First-principles data

Ni$_4$GeSi$_3$ (R3), shear strain of +2.4% between the [11$\bar{2}$0] and [0001] directions
functional: DFT-PBEsol
mean nearest-neighbour (NN) spacing: 2.355 Å
minimum first-shell coordination distance d$_{min}$ of Si: 2.330 Å
maximum distance from Si to its first-shell neighbors: 2.868 Å